With HSE06 on r²SCAN+rVV10 geometries, we obtain for a vacancy of O at the 180° domain wall on (100) in polar orthorhombic (Pca21) HfO2 (with the tetragonal pattern kept and the polar layers in register, charge +2, defect at (0.25, 0.25, 0.25) of the non-polar parent's cell, 4-fold O site, one defect per 51 Å² of wall) (remark: not checked against measurements; uncorrected for its images' field, which can attract the wall) a size of its energy difference between the two domains of 0.017 eV.
Calculations on an interstitial O at the 180° domain wall on (010) in polar orthorhombic (Pca21) Hf0.5Zr0.5O2 (with the tetragonal pattern reversed and the polar layers in register, which is locally Pbca, cations ordered in planes that alternate along c, charge -2, defect at (0.5, 0, 1) of the non-polar parent's cell, one defect per 53 Å² of wall) with PBEsol on r²SCAN+rVV10 geometries (remark: not checked against measurements; the defect partly reverses its neighbours; the defect changes its form as the wall passes; uncorrected for its images' field, which can attract the wall) yield a size of its energy difference between the two domains of 0.000 eV.
With HSE06 on r²SCAN+rVV10 geometries, we obtain for Al in place of Hf at the 180° domain wall on (100) in polar orthorhombic (Pca21) Hf0.5Zr0.5O2 (with the tetragonal pattern kept and the polar layers in register, cations ordered in planes that alternate along c, charge -1, defect at (0, 0, 0) of the non-polar parent's cell, one defect per 51 Å² of wall) (remark: not checked against measurements; the two domains differ here, though by symmetry they shouldn't; uncorrected for its images' field, which can attract the wall) a size of its energy difference between the two domains of 0.025 eV.
With HSE06 on r²SCAN+rVV10 geometries, we obtain for substitutional Y on the Hf site with a paired O vacancy at the 180° domain boundary on the (100) plane in polar Pca2₁ HfO₂ (with the tetragonal pattern reversed and the polar layers in register, charge +1, defect at (0, 0, 0) and (0.25, -0.25, 0.25) of the non-polar parent's cell, 3-fold O site, one defect per 51 Å² of wall) (remark: not checked against measurements; the defect changes its form as the wall passes; uncorrected for its images' field, which can attract the wall) a size of its energy difference between the two domains of 0.018 eV.